| formula | symmetry | theory | remark | directionally averaged hole effective mass (harmonic mean) [m_0] |
|---|---|---|---|---|
| Ge2SbGaS5 | P3m1, No. 156 | r²SCAN+rVV10 | doubtful: the gap is so narrow that the bands may be inverted | 0.468 |
| Ga5C3N | P63mc | GGA-PBE | - | 0.436 |